First-principles data

bare cubic TaN(100), distorted, reaction MoCl5 → MoCl4* + Cl*, 1.54 nm² cell, gas at 10 Pa / transition-state theory on optB88-vdW//r2SCAN+rVV10 (remark: r2SCAN+rVV10 missed its lab check on sticking probabilities; a structure isn't fully relaxed; from a constrained structure, not a true saddle; includes a rearrangement of the surface; its electronic state is in doubt; the ideal slab's distortion is peculiar to this cell; with estimated vibrations) / log10 of the one-way (forward) rate per site in s⁻¹ at 250 °C, with no reverse reaction: 4.1
amorphous MoO3 with 4.1 OH per nm² (a model of molybdenum's native oxide), carrying the product of Ru(dmbd)(CO)3 → Ru(dmbd)(CO)2* + CO, reaction Ru(dmbd)(CO)2* + H2 → RuH(dmbd)(CO)2* + H* (with that H on an atom that held the fragment), 1.46 nm² cell, gas at 10 Pa / transition-state theory on rev-vdW-DF2//r2SCAN+rVV10 (remark: not checked against measurements; a structure isn't fully relaxed; from a constrained structure, not a true saddle; its electronic state is in doubt; one patch of a glass that a learned potential made; the adsorbed and transition states count from slightly different forms of the surface; the precursor's own reaction is doubtful; the reference surface relaxed to a lower form; with estimated vibrations) / log10 of the one-way (forward) rate per site in s⁻¹ at 250 °C, with no reverse reaction: -4.5
amorphous HfO2 film surface with an areal OH density of 6.7/nm², reaction Hf(NO3)4 → Hf(NO3)3* + NO3* at a full inhibitor layer of acetic acid (bound by AcOH + OH* → C2H3O2* + H2O; 6.7 per nm²), 1.19 nm² cell, gas at 10 Pa / transition-state theory on rev-vdW-DF2//r2SCAN+rVV10 (remark: not checked against measurements; a higher saddle may lie on the way; a surface atom is drawn up, over an unknown barrier; no saddle was found; one patch of a glass that a learned potential made; the products lie above the transition state; with estimated vibrations) / log10 of the one-way (forward) rate per site in s⁻¹ at 250 °C, with no reverse reaction: -10.8
clean (110) surface of tungsten, reaction HfCl4 → HfCl3* + Cl* at a full inhibitor layer of acetone (bound by acetone → C3H5O* + ½ H2; 4.7 per nm²), less one molecule per cell,, 1.48 nm² cell, gas at 10 Pa / transition-state theory on r2SCAN+rVV10 (remark: not checked against measurements; a lower path may exist; from a constrained structure, not a true saddle; no saddle was found; with estimated vibrations) / log10 of the one-way (forward) rate per site in s⁻¹ at 250 °C, with no reverse reaction: 4.1
clean TiN(100), reaction [C4H10N]* + MoCl5 → Cl* + [C4H10N]MoCl4* at a full inhibitor layer of butylamine (bound by BuNH2 → C4H10N* + ½ H2; 5.6 per nm²), less one molecule per cell,, 1.78 nm² cell, gas at 10 Pa / transition-state theory on r2SCAN+rVV10 (remark: not checked against measurements; from a constrained structure, not a true saddle; no saddle was found; with estimated vibrations) / log10 of the one-way (forward) rate per site in s⁻¹ at 400 °C, with no reverse reaction: 4.1
amorphous SiO2 (4.1 OH per nm²) after chemisorption of (ethylcyclopentadienyl)(pyrrolyl)ruthenium as O-Ru(EtCp)* at O-H* sites with release of pyrrole, reaction Ru(EtCp)* + H2 → RuH(EtCp)* + H* (with that H on an atom that held the fragment), 1.45 nm² cell, gas at 10 Pa / transition-state theory on r2SCAN+rVV10 (remark: not checked against measurements; no saddle was found; one patch of a glass that a learned potential made; the precursor's own reaction is doubtful; the slab has a lower form) / log10 of the one-way (forward) rate per site in s⁻¹ at 250 °C, with no reverse reaction: -2.9
amorphous InGaZnO4 film surface with an areal OH density of 6.9/nm², reaction MoF6 → MoF5* + F* (with one of the surface's O pulled off it and onto the Mo), 1.16 nm² cell, gas at 10 Pa / transition-state theory on HSE06-D3(BJ)//r2SCAN+rVV10 (remark: r2SCAN+rVV10 missed its lab check on sticking probabilities; a lower, reacted state exists; an approximate top, which may be no true saddle; includes a rearrangement of the surface; one patch of a glass that a learned potential made; other bonds change too; the saddle covers only part of the step; the saddle may be that of another motion; the slab has a lower form; with estimated vibrations) / log10 of the one-way (forward) rate per site in s⁻¹ at 250 °C, with no reverse reaction: 4.2
disordered RuO2 layer on Ru(0001), with 3.8 OH per nm² (a model of ruthenium's native oxide), reaction Hf(MeCp)2Me2 → Hf(MeCp)2Me* + Me* (Hf(MeCp)2Me2 = dimethylbis(methylcyclopentadienyl)hafnium), 1.57 nm² cell, gas at 10 Pa / transition-state theory on optB88-vdW//r2SCAN+rVV10 (remark: r2SCAN+rVV10 missed its lab check on sticking probabilities; its electronic state is in doubt; no saddle was found; one patch of a glass that a learned potential made) / log10 of the one-way (forward) rate per site in s⁻¹ at 250 °C, with no reverse reaction: 4.1